DFT results

Within optB88-vdW, Pt6PbSi2 (P-62m) is found to have a DOS within ~0.2 eV of EF of 0.215 states/eV per atom.

Within DFT (PBE), InAlNSb (Pmm2, no. 25) is found to have a DOS within ~0.2 eV of EF of 0.308 states/eV per atom and a mean Fermi speed of 7.315 10⁵ m/s.

AgSnF6 (P-1, no. 2) was studied in r2SCAN meta-GGA, where its DOS within ~0.2 eV of EF equals 0.595 states/eV per atom.

bcc gold was studied in PW91 (remark: doubtful), where its DOS within ~0.2 eV of EF equals 0.294 states/eV per atom.

Within DFT (PBEsol), FeCoNi (I4mm, no. 107) is found to have a DOS within ~0.2 eV of EF of 1.146 states/eV per atom, a mean Fermi speed of 2.606 10⁵ m/s, a spin polarization near EF of -65.30 %, a highest spin magnetic moment among all atomic sites of 2.458 μ_B, an isotropically averaged Drude plasma energy of 6.017 eV and an ωp (basal plane) of 6.167 eV.

TiMo (Pm-3m) was studied in r2SCAN meta-GGA, where its DOS within ~0.2 eV of EF equals 1.706 states/eV per atom, its mean Fermi speed equals 4.356 10⁵ m/s and its energy relative to the C2/m phase equals -97.37 meV/atom.

Within DFT (PBE), α-titanium is found to have a DOS within ~0.2 eV of EF of 1.043 states/eV per atom, a mean Fermi speed of 2.636 10⁵ m/s, a Hill-averaged shear modulus GH of 35.50 GPa, a Hill-averaged Young's modulus of 96.50 GPa, an elastic tensor component C11 of 154.1 GPa and an elastic tensor component C12 of 104.4 GPa. In the lab, it shows a shear modulus of 42 GPa (293 K), a Young's modulus of 116 GPa (hcp, 293 K), a C11 of 160 GPa (single crystal) and a C12 of 92 GPa (hcp, single crystal, 298 K).

Within vdW-DF-cx, Ru2Ir (P-3m1, no. 164) is found to have a DOS within ~0.2 eV of EF of 0.968 states/eV per atom and a mean Fermi speed of 5.832 10⁵ m/s.

RhPtAl2 (P4/mmm) was studied in DFT-LDA, where its DOS within ~0.2 eV of EF equals 0.391 states/eV per atom and its mean Fermi speed equals 5.988 10⁵ m/s.

Pt4SiGe3 (Pm, no. 6) (under biaxial strain of +1% in the (010) plane) was studied in PW91, where its DOS within ~0.2 eV of EF equals 0.245 states/eV per atom.

Within r2SCAN meta-GGA, Zr3MoN4 (Cmmm, no. 65) (at p = 3 GPa) is found to have a DOS within ~0.2 eV of EF of 0.264 states/eV per atom.

AgTe3 (Im-3m, no. 229) was studied in SCAN (remark: doubtful), where its DOS within ~0.2 eV of EF equals 0.383 states/eV per atom and its mean Fermi speed equals 8.702 10⁵ m/s.

PbSn (I-4m2, no. 119) (at p = 1 GPa) was studied in DFT (PBE), where its DOS within ~0.2 eV of EF equals 0.566 states/eV per atom and its mean Fermi speed equals 11.76 10⁵ m/s.

Within DFT (PBE), HfZr2Nb2N5 (R3m, no. 160) (under biaxial strain of -0.8% in the (0001) plane) is found to have a DOS within ~0.2 eV of EF of 0.353 states/eV per atom, a ΔE vs. the undeformed cell of 1.853 meV/atom and a mean biaxial stress (tension positive) of -3.453 GPa.

Within DFT (PBE), MoFe2B4 (Immm, no. 71) is found to have a DOS within ~0.2 eV of EF of 0.527 states/eV per atom, a spin polarization near EF of -63.67 % and a highest spin magnetic moment among all atomic sites of 0.711 μ_B.

manganese sulfide (MnS) (P6_3/mmc, no. 194) was studied in LDA (VWN) (remark: not the ground state), where its DOS within ~0.2 eV of EF equals 0.615 states/eV per atom, its spin polarization near EF equals -22.50 % and its highest spin magnetic moment among all atomic sites equals 1.893 μ_B. Experiment gives MnS (α, Fm-3m) an ordered moment of 5 μB (for Mn, 4.2 K).